Si dangling bond (backed by one Ge, one O and one Si) with B in place of the Si near the interface of HfO2/SiO2 on Si0.75Ge0.25(001) strained to Si, 0.6 Å below interface 1 on the Si₀.₇₅Ge₀.₂₅ side, top SiO₂/Si₀.₇₅Ge₀.₂₅(001) interface by r²SCAN (remark: one site in one model; shallow levels aren't counted) -> q (E_VBM ≤ EF ≤ E_CBM, Si₀.₇₅Ge₀.₂₅) 0.00 e